{"formula": "H_i (intralayer) in free-standing monolayer 2H-MoS2", "xc": "r2SCAN+rVV10+SOC", "remark": "the same atoms are lower as another defect; such values missed their lab check", "transition level above valence band (+1/0) [eV]": 1.18, "transition level below conduction band (+1/0) [eV]": 0.55, "transition level relative to the vacuum level (+1/0) [eV]": -4.94}